Calculated properties

hexagonal hafnium vanadium boride (Hf2VB6) [P6/mmm, No. 191] was studied in r²SCAN, where its DOS(EF) (with SOC) equals 0.21 per eV per atom and its cohesive energy Ec including the spin-orbit interaction equals 6.89 eV atom⁻¹. orthorhombic NiRh4Ir intermetallic [Cmc21, No. 36] was studied in r²SCAN, where its DOS(EF) (with SOC) equals 1.27 per eV per atom and its cohesive energy Ec including the spin-orbit interaction equals 5.30 eV atom⁻¹. Within r²SCAN, La5RuIr2 [Cm] is found to have a DOS(EF) (with SOC) of 0.52 per eV per atom and a cohesive energy Ec including the spin-orbit interaction of 5.29 eV atom⁻¹. rhombohedral La3Pt8Al intermetallic [R3m, No. 160] was studied in r²SCAN, where its DOS(EF) (with SOC) equals 0.54 per eV per atom and its cohesive energy Ec including the spin-orbit interaction equals 5.69 eV atom⁻¹. tetragonal strontium platinum germanide (SrPt2Ge2) [I4/mmm, No. 139] was studied in r²SCAN, where its DOS(EF) (with SOC) equals 0.48 per eV per atom. Within r2SCAN+rVV10, orthorhombic barium copper vanadium telluride (BaCuVTe3) [Cmcm, No. 63] is found to have a DOS(EF) (with SOC) of 0.53 per eV per atom. Within r²SCAN, cubic TiVWIr intermetallic [F-43m, No. 216] is found to have a DOS(EF) (with SOC) of 0.10 per eV per atom and a cohesive energy Ec including the spin-orbit interaction of 6.29 eV atom⁻¹. Within r²SCAN, monoclinic Fe3Pd6Pt intermetallic [P21/m, No. 11] is found to have a DOS(EF) (with SOC) of 0.55 per eV per atom. tetragonal Ta2Pd9Ga intermetallic [P4/mmm, No. 123] was studied in r²SCAN, where its DOS(EF) (with SOC) equals 0.55 per eV per atom. Within r²SCAN, monoclinic calcium platinum gallium germanide (Ca2Pt2GaGe3) [Cm, No. 8] is found to have a DOS(EF) (with SOC) of 0.34 per eV per atom. orthorhombic calcium gold indium silicide (Ca2Au3In4Si2) [Cmmm, No. 65] was studied in r²SCAN, where its DOS(EF) (with SOC) equals 0.35 per eV per atom. Within r2SCAN+rVV10, hexagonal thallium calcium chloride (Tl5Ca3Cl12) [P-62m, No. 189] is found to have a DOS(EF) (with SOC) of 0.26 per eV per atom.